Calculated properties

crystal	symmetry	method	remark	result
Li2PdH4	I4/mmm	DFT-LDA	-	minimum optical phonon frequency ω_min at the Γ point (imaginary modes negative) 239.8 1/cm
TiSnSe4	P2/m, no. 10	DFT-LDA	-	minimum optical phonon frequency ω_min at the Γ point (imaginary modes negative) 51.83 1/cm
SnSiO4	P21, no. 4	DFT (PBE)	-	minimum optical phonon frequency ω_min at the Γ point (imaginary modes negative) -38.13 1/cm; average ε∞ 2.583
HfIrSi2	Pmn21, no. 31	PET-OMat-S (machine-learned potential)	-	minimum optical phonon frequency ω_min at the Γ point (imaginary modes negative) 83.28 1/cm
Ga2Al3P4As	R3m, no. 160	DFT (PBE)	-	minimum optical phonon frequency ω_min at the Γ point (imaginary modes negative) 59.67 1/cm
NiClI	R3m, no. 160	PET-OMat-S+D3(BJ) (machine-learned potential)	-	minimum optical phonon frequency ω_min at the Γ point (imaginary modes negative) 111.1 1/cm
W2MoN3	Cm, no. 8	PET-MAD-S 1.6 (machine-learned potential)	-	minimum optical phonon frequency ω_min at the Γ point (imaginary modes negative) 117.6 1/cm
In3Ga2AsSb4	R3m, no. 160	PET-OMat-S (machine-learned potential)	-	minimum optical phonon frequency ω_min at the Γ point (imaginary modes negative) 25.75 1/cm
GaAl4PSb4	R3m, no. 160	DFT (PBEsol)	-	minimum optical phonon frequency ω_min at the Γ point (imaginary modes negative) 35.25 1/cm
TiCu2Al	P4mm, no. 99	EAM (force field)	doubtful: it relaxed to a cell whose proportions differ from the given one's by over 8%	minimum optical phonon frequency ω_min at the Γ point (imaginary modes negative) 151.4 1/cm
In3Al2As4Sb	R3m	DFT (PBE)	-	minimum optical phonon frequency ω_min at the Γ point (imaginary modes negative) 28.38 1/cm
NbWN2I2	Cm, no. 8	DFT-LDA	-	minimum optical phonon frequency ω_min at the Γ point (imaginary modes negative) 74.49 1/cm